Simulation summary

formula  case  functional  remark  Ta 4f7/2 binding energy shift relative to the substrate peak [eV]
bare, distorted (100) surface of cubic TaN  surface Ta atom (bonded to 5 N, and to O of the adsorbate; level with the adsorbate-free surface's top heavy atom; one of 2 alike) beside reacted O2 (split into 2 × O (on Ta)), 0.65 nm⁻² coverage  PBEsol ΔSCF on r2SCAN+rVV10 geometries  its lab check passed, but had no case like this; the thin slab distorts; the surface is metastable, as it has a lower form; the slab is probably too thin, so it may be 0.4 eV off; other products may be lower  0.35